Calculated properties

- OH-terminated amorphous SiO2 (restructured, HCl uptake of 4.1 molecules nm⁻²), 1.45 nm² slab cell: r²SCAN+rVV10 (remark: a rebuilt layer, which a real surface needn't reach; one patch of a glass that a learned potential made) surface-modification-induced change in vacuum level relative to the electrostatic potential at the slab center 0.54 eV
- H-capped Si(100)-(2×1) dimer surface, one H per dimer atom, after F substitution of 0.8 H per square nanometre, 1.18 nm² slab cell: RPBE//r²SCAN+rVV10 (remark: r2SCAN+rVV10 missed its lab check on level shifts) surface-modification-induced change in vacuum level relative to the electrostatic potential at the slab center 0.18 eV
- pristine monoclinic HfO2(-111) slab after adding 5.3 HCl per nm² as adsorbate, 1.31 nm² slab cell: rev-vdW-DF2//r²SCAN+rVV10 (remark: a rebuilt layer, which a real surface needn't reach) surface-modification-induced change in vacuum level relative to the electrostatic potential at the slab center 0.58 eV
- hydroxylated wurtzite ZnO(0001), with 5.6 bridging OH per nm², after adsorbing 3.7 HF per nm², 1.08 nm² cell: rev-vdW-DF2//r²SCAN+rVV10 (remark: a rebuilt layer, which a real surface needn't reach; the polar slab has an unscreened field) surface-modification-induced change in vacuum level relative to the electrostatic potential at the slab center 2.24 eV
- initially clean GaN(10-10) with 9.1 adsorbed HF molecules per nm², 0.99 nm² slab cell: RPBE//r²SCAN+rVV10 (remark: a rebuilt layer, which a real surface needn't reach) surface-modification-induced change in vacuum level relative to the electrostatic potential at the slab center 0.42 eV
- initially bare AlN(10-10), after replacing 4.3 N per nm² by 3 F each, 0.93 nm² cell: RPBE//r²SCAN+rVV10 (remark: a rebuilt layer, which a real surface needn't reach) surface-modification-induced change in vacuum level relative to the electrostatic potential at the slab center 2.11 eV
- HF adsorbed at 2.3 nm⁻² on hydroxylated bixbyite In2O3(111) bearing 3.4 bridge-bonded OH per nm², 1.78 nm² slab cell: r²SCAN+rVV10 (remark: a rebuilt layer, which a real surface needn't reach) surface-modification-induced change in vacuum level relative to the electrostatic potential at the slab center 1.16 eV
- anatase TiO2 (001), hydroxylated with 4.7 terminal OH per nm², at a HCl coverage of 3.1 per nm², 1.28 nm² slab cell: rev-vdW-DF2//r²SCAN+rVV10 surface-modification-induced change in vacuum level relative to the electrostatic potential at the slab center 0.16 eV
- a rearranged form of amorphous Si3N4 with NH2 and NH, after adsorbing 0.9 HCl per nm², 1.16 nm² cell: rev-vdW-DF2//r²SCAN+rVV10 (remark: a rebuilt layer, which a real surface needn't reach; one patch of a glass that a learned potential made) surface-modification-induced change in vacuum level relative to the electrostatic potential at the slab center -0.03 eV
- initially bare amorphous Al2O3, after adsorbing 2.7 HCl per nm², 1.11 nm² cell: RPBE//r²SCAN+rVV10 (remark: a rebuilt layer, which a real surface needn't reach; one patch of a glass that a learned potential made) surface-modification-induced change in vacuum level relative to the electrostatic potential at the slab center 0.09 eV
- 4H-SiC(0001), with one H on each top Si atom, after adsorbing 2.0 HCl per nm², 0.98 nm² slab cell: RPBE//r²SCAN+rVV10 (remark: a rebuilt layer, which a real surface needn't reach; on the hexagonally stacked one of this polytype's two terraces; r2SCAN+rVV10 missed its lab check on level shifts) surface-modification-induced change in vacuum level relative to the electrostatic potential at the slab center 0.19 eV
- fluorine-modified α-MoO3(010) (10.8 O/nm² of the bare surface replaced, each by 2 F), 1.29 nm² slab cell: r²SCAN+rVV10 (remark: a rebuilt layer, which a real surface needn't reach; the slab may be too thin) surface-modification-induced change in vacuum level relative to the electrostatic potential at the slab center -1.46 eV
- initially bare monoclinic ZrO2(-111), after replacing 5.3 O per nm² by S, 1.33 nm² cell: r²SCAN+rVV10 surface-modification-induced change in vacuum level relative to the electrostatic potential at the slab center 1.39 eV
- restructured amorphous InGaZnO4 bearing OH groups, of which 1.7 per nm² have been replaced with bromine, 1.16 nm² slab cell: HSE06//r²SCAN+rVV10 (remark: one patch of a glass that a learned potential made) surface-modification-induced change in vacuum level relative to the electrostatic potential at the slab center 0.65 eV
- initially clean Ge(100)-p(2×2) with buckled dimers after adsorption of 1.6 N atoms per nm², 1.28 nm² slab cell: rev-vdW-DF2//r²SCAN+rVV10 (remark: a rebuilt layer, which a real surface needn't reach; r2SCAN+rVV10 missed its lab check on level shifts) surface-modification-induced change in vacuum level relative to the electrostatic potential at the slab center -0.01 eV
- HBr/β-Ga2O3(010) (reconstructed, initially bare, HBr coverage 5.1 nm⁻²), 1.37 nm² slab cell: HSE06//r²SCAN+rVV10 (remark: a rebuilt layer, which a real surface needn't reach) surface-modification-induced change in vacuum level relative to the electrostatic potential at the slab center -0.47 eV